* a shorted capacitor of tetragonal (P4mm) PbZr0.5Ti0.5O3 (001) between Pd(001) electrodes, 16 cation planes thick, ending in (Zr,Ti)O2 below and PbO above, ordered alloy, fcc Pd strained to fit the film, single domain, polarized toward the top interface, planes counted from the interface that the polarization points away from: r²SCAN+rVV10 (remark: not checked against measurements) layer-resolved density of states at EF for cation layer 7 8.3e-07 per eV per cation, layer-resolved density of states at EF for cation layer 8 2.2e-06 per eV per cation, layer-resolved density of states at EF for cation layer 9 2.4e-06 per eV per cation, layer-resolved density of states at EF for cation layer 10 2.6e-05 per eV per cation, layer-resolved density of states at EF for cation layer 11 5e-05 per eV per cation, layer-resolved density of states at EF for cation layer 12 0.00035 per eV per cation
* hydroxylated (-111) face of monoclinic-phase HfO2 bearing 2.3 terminal and 2.3 bridging OH groups per square nanometer, C atom (bonded to 3 H and O; C-O 1.39 Å) of intact adsorbed Ti(OMe)4, coverage 0.76 × 10¹⁴ cm⁻²: PBEsol ΔSCF on r²SCAN+rVV10 geometries (remark: not checked against measurements; a bond of the surface opens) core-level C 1s binding-energy shift (relative to C bonded to 3 H and O in gaseous Ti(OMe)4) 0.68 eV